Calculated properties

## monoclinic In$_{2}$GaYN$_{4}$ [Pm], ε_[001] = -1%, uniaxial
GW (G₀W₀@PBE) results
theoretical electronic band gap: 1.2 eV

## hexagonal HfTaAl$_{3}$C$_{4}$ [P-6m2]
PET-OMat-S (machine-learned potential) results
formation energy: -0.4 eV per atom

## orthorhombic Ti$_{2}$NbVO$_{8}$ [Cmm2]
DFT-PBEsol results
net spin moment: 0.2 μB/atom

## trigonal WCoAl [P3$_{1}$12]
DFT-PBEsol results
density of states within about 0.2 eV of the Fermi energy: 0.722 states/eV per atom